Computed values

DFT (LDA) gives monoclinic SiSn [Cm, No. 8] a mean atomic volume of 26 Å³ per atom.